First-principles data

When a (100)-oriented film of Ti2Pt (about 8 Å thick, with Rh for the outermost Pt) is calculated with PBEsol, the average nearest-neighbour interatomic distance is 2.605 Å, the distance between the outermost atomic planes is 6.170 Å and the distance from a substituted site to the nearest host atom in the film is 2.543 Å.
We ran r2SCAN on the (11-20) face of rhombohedral MgPb3SnS5 (space group R3m) (4.0 Å film) and found that its average nearest-neighbour interatomic distance is 2.600 Å, its film thickness t from the outermost nuclear positions is 2.244 Å and its minimum interatomic distance is 2.494 Å.
We ran PBEsol on the (11-20) face of rhombohedral RbGdO2 (space group R-3m) (7.0 Å film) and found that its average nearest-neighbour interatomic distance is 2.331 Å, its film thickness t from the outermost nuclear positions is 5.804 Å and its minimum interatomic distance is 2.123 Å.
When the (11-20) surface of In3AlSb4 (space group P3m1) (9.1 Å film) is calculated with HSE06, the average nearest-neighbour interatomic distance is 2.751 Å, the film thickness t from the outermost nuclear positions is 7.521 Å and the minimum interatomic distance is 2.629 Å.